{"compound": "HfGeSi4N8", "space_group": "Pm", "method": "PBE", "mean electron effective mass [electron masses]": 0.64}
{"compound": "rock-salt hafnium mononitride(110) slab", "space_group": "Fm-3m", "system": "9.6 Å thick layer", "method": "MACE-MPA-0 (machine-learned potential)", "surface energy [J/m²]": 2.38}
{"compound": "C-type lanthanum(III) oxide", "system": "Zr on the La site (site 2 of 2), 1 of 16 replaced", "method": "PBE", "remark": "doubtful", "substitution energy [eV]": 1.49}
{"compound": "Sb4Se3Te3(010) slab", "space_group": "C2/m", "system": "4.1 Å thick layer", "method": "LDA", "ionization potential [eV]": 4.76}
{"compound": "WNb(010) slab", "space_group": "Cmme", "system": "6.9 Å thick layer", "method": "WC", "remark": "doubtful: it includes the strain energy of another functional's geometry", "surface energy [J/m²]": 3.04}
{"compound": "AuCu3-type Sn3Y", "method": "PBE", "remark": "doubtful", "density of states within about 0.2 eV of the Fermi level [states/eV per atom]": 0.485}
{"compound": "ferroelectric LiTaO3", "space_group": "R3c", "method": "TPSS", "calculated smallest direct gap [eV]": 3.816, "experiment": "smallest direct gap = 4.9 eV (298 K)"}
{"compound": "Al4SnO8", "space_group": "C2/m", "system": "N substituting for O (next to 4 Al), 1 in 24", "method": "PBE+D3(BJ)", "calculated widest gap near the Fermi level [eV]": 2.761, "calculated gap between filled and empty levels [eV]": 0.576}
{"compound": "SnMg2SiN4", "space_group": "P21", "method": "r2SCAN", "volume [Å³ per atom]": 12.1}
{"compound": "GaP", "system": "(110) film, about 12 Å thick", "method": "HSE06@PBE", "electron affinity [eV]": 3.90}
{"compound": "TiHfNi2O6", "space_group": "R3", "method": "PBE", "net magnetic moment [μB per atom]": 0.40}
{"compound": "AlNiMn", "space_group": "P63/mmc", "method": "SevenNet-l3i5 (machine-learned potential)", "bulk modulus [GPa]": 141}
{"compound": "AlGaN2", "space_group": "P3m1", "system": "C on the N site (site 3 of 6), 1 of 24 replaced", "method": "HSEsol", "calculated widest gap near the Fermi level [eV]": 2.935, "calculated gap between filled and empty levels [eV]": 0.000, "largest spin moment on one atom [μB]": 0.346}
{"compound": "Zn5S4Se", "space_group": "R3m", "system": "P on the S site (site 2 of 4), doped with 25% phosphorus", "method": "PBEsol", "lattice constant a [Å]": 3.786, "lattice constant c [Å]": 48.00, "mean distance from the doped site to its 4 nearest neighbours [Å]": 2.354, "change in volume per atom [%]": 0.021}
{"compound": "PdNiPt2Fe4B4", "space_group": "Amm2", "method": "PBE", "volume [Å³ per atom]": 10.4}
{"compound": "NbTaNa2O6", "space_group": "R3", "method": "HSE06@PBE", "calculated band gap [eV]": 4.56}